First-principles data

wurtzite ZnS; HSE06@PBE; calculated VBM–CBM gap: 3.20 eV [measured: band gap 3.91 eV (2H, 2 K, gap at Gamma)]
Mo2S2SeTe (P3m1); PBE+D3(BJ); calculated VBM–CBM gap: 0.45 eV
PbSi5C2Ge4 (Pm), on the lattice of SnSi5C2Ge4; PW91; calculated VBM–CBM gap: 0.00 eV
CsSr2AsCl2 (P-6m2), +0.75% shear strain between [0001] and [1-100]; GW (G0W0 from PBE); calculated VBM–CBM gap: 1.07 eV
L12 Pt3Ti; WC; calculated VBM–CBM gap: 0.00 eV
cubic perovskite ZrPbO3, at 12 GPa; GLLB-SC; calculated VBM–CBM gap: 4.61 eV
Zn2SiO4 phase II, +3.6% uniaxial strain along [001]; HSE06@PBE; calculated VBM–CBM gap: 4.67 eV [measured: unstrained Zn2SiO4 (willemite, R-3): band gap 5.4 eV]
B2NP (P-6m2); rSCAN; calculated VBM–CBM gap: 0.55 eV
Mg3Sb2 (Pn-3m); r2SCAN+rVV10; calculated VBM–CBM gap: 0.75 eV [measured: Mg3Sb2 (α, P-3m1): band gap 0.82 eV (298 K)]
Ba2SnTiO6 (P4/mmm), +4.5% shear strain between [100] and [001]; PBEsol0; calculated VBM–CBM gap: 4.26 eV
Al2CuAgNi2 (Amm2), +3.6% biaxial strain in the (001) plane; PBEsol; calculated VBM–CBM gap: 0.00 eV
LuNaS2 (R-3m), +2.4% shear strain between [1-100] and [11-20]; PBE; calculated VBM–CBM gap: 2.25 eV